Computed values

Crystal & Case & Functional & Remark & A_iso(69Ga) of the atom with the highest spin population, q = +1 [MHz] \\
\hline
Ge on Ga's site with added H near the interface of SiO2 on the polar faces of GaN & 3.2 Å into the GaN from interface 1, the Ga face, (0001), of GaN against SiO2 & hybrid DFT (HSE06) & one site in one model; this method missed its lab check & 4079.3 \\